PBEsol gives Ru<sub>2</sub>RhNiAl<sub>4</sub> (P4mm) a heat of formation of -0.77 eV/atom.
PBEsol gives Sr<sub>2</sub>In<sub>2</sub>Bi (Cmmm) a heat of formation of -0.56 eV/atom.
r²SCAN gives Hg<sub>2</sub>Al<sub>2</sub>SeTe<sub>3</sub> (C2) a heat of formation of -0.30 eV/atom.
LDA predicts that V<sub>5</sub>Cr<sub>3</sub> (P4/mmm) (remark: doubtful: it includes the strain energy of another functional's geometry) has a heat of formation of -0.05 eV/atom.
HSE06 predicts that GdRhP (I4<sub>1</sub>md) has a heat of formation of -1.42 eV/atom.
BEEF-vdW gives Mg<sub>2</sub>OsGa<sub>3</sub> (R-3m) (remark: doubtful: it includes the strain energy of another functional's geometry) a heat of formation of -0.14 eV/atom.
PBEsol gives BeZnGe<sub>2</sub>N<sub>4</sub> (Ama2) (remark: doubtful: it relaxed to a cell whose proportions differ from the given one's by over 8%) a heat of formation of -0.42 eV/atom.
SevenNet-l3i5 (machine-learned potential) gives Co<sub>4</sub>ZnSi<sub>3</sub> (R3) a heat of formation of -0.50 eV/atom.
MS-PBEl gives CdSnZn2Te4 (C2/m) (remark: doubtful: it includes the strain energy of another functional's geometry) a heat of formation of -0.21 eV/atom.
r²SCAN gives Cu<sub>2</sub>SrSnSe<sub>4</sub> (I-42m) a heat of formation of -0.77 eV/atom.
rev-vdW-DF2 gives Hf<sub>3</sub>SSe<sub>2</sub>Te<sub>3</sub> (P3m1) a heat of formation of -1.13 eV/atom.
r²SCAN predicts that SiO<sub>2</sub> (I4<sub>1</sub>/amd) has a heat of formation of -2.81 eV/atom. When SiO2 (low quartz, P3121) is measured, the formation enthalpy is -910.86 kJ/mol (298.15 K, fluorine combustion calorimetry).
MACE-MPA-0 (machine-learned potential) gives WNi3 (P21/m) a heat of formation of -0.10 eV/atom.
HSE06 gives Ga5Al3PSb7 (Pmm2) (remark: doubtful: it includes the strain energy of another functional's geometry) a heat of formation of -0.27 eV/atom.
HSE06 predicts that Hf<sub>2</sub>AuNiCu<sub>2</sub>In<sub>2</sub> (P-4m2) has a heat of formation of -0.36 eV/atom.
PET-OMat-S+D3(BJ) (machine-learned potential) predicts that SrCaZnP2 (Cmc21) has a heat of formation of -1.03 eV/atom.
vdW-DF-C09 predicts that Pt<sub>5</sub>CuP (P4/mmm) has a heat of formation of -0.20 eV/atom.
PBEsol gives Lu<sub>2</sub>ZnGe<sub>2</sub> (Immm) a heat of formation of -0.64 eV/atom.
WC gives Y3PdMg2 (P4/mmm) (remark: doubtful: it includes the strain energy of another functional's geometry) a heat of formation of -0.34 eV/atom.
HSE06 gives GaAl<sub>4</sub>P<sub>2</sub>As<sub>3</sub> (R3m) a heat of formation of -0.63 eV/atom.
HSE06 gives Y2O (P-3m1) (remark: doubtful: it includes the strain energy of another functional's geometry) a heat of formation of -1.90 eV/atom.
r²SCAN gives Rb<sub>2</sub>CdPb (Cmcm) a heat of formation of -0.27 eV/atom.
PBEsol gives Sr2Ca2PBiO (I4mm) a heat of formation of -1.66 eV/atom.
PET-OMat-S (machine-learned potential) predicts that Hg<sub>4</sub>CdSe<sub>2</sub>Te<sub>3</sub> (R3m) has a heat of formation of -0.24 eV/atom.
r²SCAN gives Mn<sub>3</sub>Fe<sub>9</sub>NiPt<sub>2</sub> (Cm) (remark: doubtful) a heat of formation of -0.01 eV/atom.
PET-MAD-S 1.6+D3(BJ) (machine-learned potential) gives Bi<sub>2</sub>Sb<sub>2</sub>STe<sub>5</sub> (P2/m) a heat of formation of -0.24 eV/atom.
HSE06 predicts that TiCuSi (P6<sub>3</sub>/mmc) has a heat of formation of -0.50 eV/atom.
PET-OMat-S (machine-learned potential) gives HfZrSiGe (P21/m) a heat of formation of -0.80 eV/atom.
LDA gives an atomically thin sheet of Ga<sub>2</sub>Sb<sub>2</sub>STe<sub>5</sub> (remark: doubtful: it includes the strain energy of another functional's geometry) a heat of formation of -0.12 eV/atom.
PBEsol predicts that Hf<sub>2</sub>NbSb (P4/mmm) has a heat of formation of -0.37 eV/atom.
r²SCAN gives Ti<sub>3</sub>C (Pnma) a heat of formation of -0.48 eV/atom.
r²SCAN gives CoNi<sub>7</sub>B<sub>4</sub> (Amm2) (remark: doubtful: it includes the strain energy of another functional's geometry) a heat of formation of -0.27 eV/atom.